DFT results

According to r²SCAN+rVV10, a surface Hf atom (bonded to 6 O, and to N of the adsorbate; 1.1 Å below the adsorbate-free surface's top heavy atom) beside reacted SiMe3(NHSiMe3) (split into C3H10NSi (on Hf) and C3H9Si (on O)) on pristine monoclinic HfO2(001) (adsorbate coverage of 0.95 per nm²) (remark: the surface is metastable, as it has a lower form; other products may be lower) has a shortest Hf–O bond length of 2.02 angstrom, a largest bonded Hf–O distance of 2.62 angstrom and a r(Hf_surf–N_ads) of 2.34 angstrom.